Computed values

## Ru(0001) surface with a 1/4 ML p(2×2) oxygen adlayer in hcp hollow sites, C atom (in C5H5Ru; bonded to H, 2 C and Ru; one of 5 alike) of the adsorbed product of the step RuCp2 → Ru(C5H5)* + C5H5*, surface coverage 0.99 nm⁻²
r2SCAN+rVV10 results
remark: the product may have lower forms
C–H bond length: 1.08 Å
d(C–C): 1.43 Å
C–Ru bond length: 2.17 Å
height relative to the topmost heavy atom of the surface before adsorption: 3.2 Å

## clean amorphous InGaZnO4, C atom (in C2H6Ga; bonded to 3 H and Ga; C-Ga 1.96 Å) of reacted GaMe3 (split into C2H6Ga (on O) and CH3 (on Ga)), surface coverage 0.86 nm⁻²
r2SCAN+rVV10 results
remark: one small patch, and a learned potential made the glass; other products may be lower
C–H bond length: 1.09 Å
height relative to the topmost heavy atom of the surface before adsorption: 1.0 Å

## amorphous SiO2 with 4.1 OH groups/nm², C atom (in a molecule with no bond to the surface; bonded to H and 2 C) of intact adsorbed hexafluoroacetylacetone (enol), surface coverage 0.69 nm⁻²
r2SCAN+rVV10 results
remark: one small patch, and a learned potential made the glass; the surface is metastable, as it has a lower form
C–H bond length: 1.08 Å
smallest bond length d(C–C): 1.37 Å
largest bond length d(C–C): 1.41 Å
height relative to the topmost heavy atom of the surface before adsorption: 0.8 Å

## adsorbate-free W(110), C atom (in C2H5S; bonded to 3 H and C) of the adsorbed product of the step EtSH → SEt* + H* (EtSH dissociates at a bond to H), surface coverage 0.88 nm⁻²
r2SCAN+rVV10 results
remark: the product may have lower forms
C–H bond length: 1.09 Å
d(C–C): 1.51 Å
height relative to the topmost heavy atom of the surface before adsorption: 3.9 Å